| Crystal | System | Functional | Remark | Lower end of the estimated range of log10 of the TiN(100) versus SiO₂ uptake-rate ratio at 150 °C | Lower end of the estimated range of log10 of the TiN(100) versus SiO₂ uptake-rate ratio at 250 °C | Lower end of the estimated range of log10 of the TiN(100) versus SiO₂ uptake-rate ratio at 350 °C | Upper limit of log10 of the uptake rate on TiN(100) over that on SiO₂ at 150 °C | Upper limit of log10 of the uptake rate on TiN(100) over that on SiO₂ at 250 °C | Upper limit of log10 of the uptake rate on TiN(100) over that on SiO₂ at 350 °C |
|---|---|---|---|---|---|---|---|---|---|
| bare TiN(100) versus amorphous SiO2 with 4.1 OH per nm² | initial uptake of bis(cyclopentadienyl)ruthenium after the inhibitor butanethiol (100 Pa; a layer with a one-molecule gap in each cell wherever it stays), precursor at 10 Pa | transition-state theory on rev-vdW-DF2//r²SCAN+rVV10 (no better than guessing on published processes) | this method missed its lab check on sticking probabilities; first steps on ideal surfaces, not a film's selectivity; one patch of a glass that a learned potential made; the limits are for a further step that takes 1 s or no time; the slab has a lower form; this approach missed its lab check on selectivity; uptake on TiN(100) may be too low | -29.6 | -25.1 | -21.7 | -26.0 | -21.8 | -18.9 |